Computed values

Compound  Symmetry  System  Method  Result
NaGaSi  P4/nmm  -  MACE-MPA-0 (machine-learned potential)  G_Hill 17.24 GPa; VRH Young's modulus 43.45 GPa; stiffness matrix element C11 50.14 GPa; stiffness matrix element C12 15.87 GPa; stiffness matrix element C13 20.09 GPa; stiffness matrix element C33 61.71 GPa
NbPd9Au2  I4/mmm  -  MACE-MPA-0 (machine-learned potential)  lowest optical-branch frequency at the BZ center (negative for an imaginary mode) 62.08 1/cm
Lu3In5  Cmmm  cell parameters taken from Sc3In5  LDA  density of states N(E) averaged over approximately E_F ± 0.2 eV 0.481 states/eV per atom
VMnPt4Al2  P4mm  -  PBEsol  cell volume per atom 14.2 Å³/atom